Within r²SCAN+rVV10, a surface Cl atom (bonded to Ti of the adsorbate; 2.8 Å above the adsorbate-free surface's top heavy atom) beside reacted TiI4 (split into ClI3Ti (with Cl from the slab, with no bond to the surface) and I (on Si)) on Si(100)-(2×1), with one Cl on each dimer atom (coverage 0.85 per nm²) (remark: other products may be lower) is found to have a bond length Cl-Ti (to the adsorbate) of 2.18 Å.

Within r²SCAN+rVV10, a Cl atom (bonded to Ti; one of 2 alike) of intact adsorbed TiCl4 on pristine GaAs(110) (coverage 0.74 per nm²) is found to have a bond length Cl-Ti of 2.21 Å and a height above the adsorbate-free surface's top heavy atom of 2.9 Å.